First-principles data

a-Ga-Zn-O (cation ratio Ga:Zn = 2:1), Ga atom (bonded to 4 O; 2.40 Å from the defect) at an O vacancy (charge +2; the missing O was bonded to 2 Ga and 1 Zn; nearest metals Ga at 1.8 Å, Zn at 2.3 Å, Ga at 2.4 Å, Ga at 3.1 Å and Ga at 3.1 Å) / r²SCAN (remark: not checked against measurements; a learned potential made the glass; without the cell's charged background, about 0.2 eV higher per unit of positive charge; with the core hole its sign may differ) / Ga 1s binding energy shift in the initial-state approximation, relative to the Ga mean in the pristine film: 0.34 eV / Ga 1s binding energy shift without final-state effects, relative to the same atom in the absence of the defect: 0.67 eV
amorphous Ga2O3, Ga atom (bonded to 4 O; 3.42 Å from the defect) at interstitial H (charge +1; as a hydroxyl; nearest metals Ga at 2.5 Å, Ga at 2.5 Å, Ga at 2.6 Å, Ga at 2.8 Å and Ga at 2.8 Å) / r²SCAN (remark: not checked against measurements; a learned potential made the glass; without the cell's charged background, about 0.2 eV higher per unit of positive charge; with the core hole its sign may differ) / Ga 1s binding energy shift in the initial-state approximation, relative to the Ga mean in the pristine film: -0.24 eV / Ga 1s binding energy shift without final-state effects, relative to the same atom in the absence of the defect: 0.06 eV
a-In-Ga-O (cation ratio In:Ga = 1:2), Ga atom (bonded to 4 O; 2.78 Å from the defect) at interstitial H (charge -1; as H on metal; nearest metals Ga at 1.6 Å, In at 2.1 Å, Ga at 2.8 Å, Ga at 2.8 Å and Ga at 2.8 Å) / r²SCAN (remark: not checked against measurements; a learned potential made the glass; usually not the lowest form at this charge; without the cell's charged background, about 0.2 eV higher per unit of positive charge; with the core hole its sign may differ) / Ga 1s binding energy shift in the initial-state approximation, relative to the Ga mean in the pristine film: 0.20 eV / Ga 1s binding energy shift without final-state effects, relative to the same atom in the absence of the defect: -0.15 eV
amorphous InGaZnO4 generated with a cooling rate of 3 K/ps, Ga atom (bonded to 4 O and 1 H; to 4 O without the defect; 1.95 Å from the defect) at an O vacancy with one H 2.9 Å away (charge -1; as H on metal; the missing O was bonded to 3 In; the metals nearest to the vacant site are In at 1.9 Å, In at 1.9 Å, In at 2.0 Å, Zn at 2.9 Å and Ga at 3.5 Å) / r²SCAN (remark: not checked against measurements; a learned potential made the glass; metals trap two of the electrons, and in HSE06 such forms are almost never as stable as charge +1; includes a lasting rearrangement of the glass; without the cell's charged background, about 0.2 eV higher per unit of positive charge; with the core hole its sign may differ) / Ga 1s binding energy shift in the initial-state approximation, relative to the Ga mean in the pristine film: 0.28 eV / Ga 1s binding energy shift without final-state effects, relative to the same atom in the absence of the defect: -0.29 eV